Simulation summary

1. orthorhombic Cr1 Nb1 P1 (Pnma, No. 62), Zr(Nb), 25% Zr: DFT-PBE avg. dopant–NN distance (13 neighbors) 2.861 Å